Computed values

According to PBE0-D3(BJ)//ωB97X-D3(BJ), the dissociative attachment of a free electron to TiF₃(NH₂) (gas phase, products TiF₂(NH₂)⁻ and F) (remark: not checked against measurements; a ground state's spin is unsure) has a thermochemical threshold energy at 0 K of 5.23 eV.
At the DFT-HSE06 level, substitutional F on the O site in amorphous In-Ga-O (In:Ga = 1:1) (at an O site originally bonded to Ga at 1.82 Å, In at 2.03 Å, Ga at 2.11 Å, Fermi level at the conduction band minimum, against ½F2 and ½O2) (remark: a learned potential made the glass; not checked against measurements; one site in one model) shows a formation energy (charge +1) of -0.87 eV.
According to transition-state theory on rev-vdW-DF2//r2SCAN+rVV10, the reaction [C5H7O2]* + Mo(CO)6 → [C5H7O2]Mo(CO)5* + CO at a full inhibitor layer of acetylacetone (enol) (bound by Hacac → C5H7O2* + ½ H2; 3.3 per nm²) on clean (110) surface of molybdenum (at a gas pressure of 10 Pa, in a 1.54 nm² simulation cell) (remark: not checked against measurements; an unconfirmed saddle; with estimated vibrations) has a Arrhenius activation energy of the reaction from the adsorbed state (250 °C) of 2.12 eV, a log10 of the rate constant of the reaction from the adsorbed state in s⁻¹ (250 °C) of -11.4, a log10 of the reverse rate constant in s⁻¹ (250 °C) of 6.3 and a log10 of the reaction probability per collision (250 °C) of -25.3.
According to PBEsol + Landauer transport, O at the (20-21)[1-210] symmetric tilt grain boundary in hcp Ru (interstitial, 4.18 solute atoms per nm²) (remark: the same calculation in r2SCAN missed its lab check on pure metals' clean boundaries; may not be converged) has a specific resistance added to the clean boundary's of 0.13 fΩ m², a specific resistance of 0.602 fΩ m², a mean electron reflection probability of 47.3 % and a Landauer conductance per area of 0.7860 ×10¹⁵ S/m².